The (110) surface of TiPd [P4/mmm] (9.9 Å film) was studied in MACE-MPA-0 (machine-learned potential), where its surface energy equals 1.73 J/m2.
A (11-20) slab of ZrCuAl [P-6m2] (4.2 Å slab) was studied in r²SCAN, where its surface energy equals 1.89 J/m2.
A (0 1 0) slab of Mg2CdTe3 [Cc] (6.8 Å slab) was studied in LDA (remark: doubtful: it includes the strain energy of another functional's geometry), where its surface energy equals 0.40 J/m2.
Within PBEsol, a (0 1 0) slab of Ba2Se3 [Cmc21] (17.6 Å slab) is found to have a surface energy of 0.37 J/m2.
Within HSE06, a (1 0 0) slab of Ag2GaBS4 [I-4] (5.5 Å slab) is found to have a surface energy of 0.46 J/m2.
A (1 0 0) slab of Rb2VCl3F [Immm] (4.2 Å slab) was studied in PBEsol (remark: not the ground state), where its surface energy equals 0.27 J/m2.
Within BEEF-vdW, a (0 1 0) slab of NaSr3Sb2H [Immm] (12.2 Å slab) (remark: doubtful: it includes the strain energy of another functional's geometry) is found to have a surface energy of 0.68 J/m2.
Within BEEF-vdW, a (1 0 0) slab of cobalt monogermanide (CoGe) [Pnma] (13.4 Å slab) (remark: doubtful: it includes the strain energy of another functional's geometry) is found to have a surface energy of 1.99 J/m2.
The (101) surface of SrYSe2F [P4/nmm] (7.8 Å film) was studied in optB88-vdW (remark: doubtful: it includes the strain energy of another functional's geometry), where its surface energy equals 0.77 J/m2.
A (0 0 1) slab of trirutile MgBi2O6 (4.9 Å slab) was studied in LDA (remark: doubtful: it includes the strain energy of another functional's geometry), where its surface energy equals 2.09 J/m2.
The (100) surface of Ag2AsSe3 [Imm2] (9.1 Å film) was studied in HSE06 (remark: doubtful: it includes the strain energy of another functional's geometry), where its surface energy equals 0.12 J/m2.
Within r²SCAN+rVV10, a (1 0 0) slab of Sr3Au2In7 [C2/m] (10.0 Å slab) is found to have a surface energy of 0.76 J/m2.
A (1 0 1) slab of Mg5Y [P4/mmm] (10.0 Å slab) was studied in TM (remark: doubtful: it includes the strain energy of another functional's geometry), where its surface energy equals 1.07 J/m2.
Within PET-OMat-S (machine-learned potential), the (11-20) surface of SrMgZn2Ge2 [P-3m1] (4.3 Å film) is found to have a surface energy of 0.58 J/m2.
Within HSEsol, a (11-20) slab of AuAg4In [P3m1] (5.9 Å slab) (remark: doubtful: it includes the strain energy of another functional's geometry) is found to have a surface energy of 0.88 J/m2.
A (1 0 0) slab of orthorhombic copper germanide (6.2 Å slab) was studied in WC (remark: doubtful: it includes the strain energy of another functional's geometry), where its surface energy equals 1.19 J/m2.
A (11-20) slab of Mg2Zn3Se2Te3 [R3m] (8.5 Å slab) was studied in r²SCAN, where its surface energy equals 0.33 J/m2.
Within PBEsol, a (1 0 0) slab of TiNiGe2 [P4/nmm] (11.0 Å slab) is found to have a surface energy of 1.84 J/m2.
A (1 0 1) slab of rutile vanadium dioxide [P42/mnm] (4.8 Å slab) was studied in PBEsol+SOC (remark: doubtful: it includes the strain energy of another functional's geometry), where its surface energy equals 0.95 J/m2.
Within LDA, a (0 0 1) slab of potassium cyanide (KCN) [Pmmn] (5.3 Å slab) is found to have a surface energy of 0.43 J/m2.
A (0 0 1) slab of Ti2TaW2Mo4 [C2/m] (13.4 Å slab) was studied in PBEsol, where its surface energy equals 2.80 J/m2.
Within PBEsol, a (1 0 1) slab of ZrNi2Ge3 [I4/mmm] (7.7 Å slab) is found to have a surface energy of 1.75 J/m2.
A (1 0 1) slab of Nb5Ga3 [I4/mcm] (9.0 Å slab) was studied in PET-OMAD-S (machine-learned potential), where its surface energy equals 2.13 J/m2.
Within r²SCAN, a (1 1 0) slab of Cu4Zn4Al [I4/mmm] (11.0 Å slab) is found to have a surface energy of 1.43 J/m2.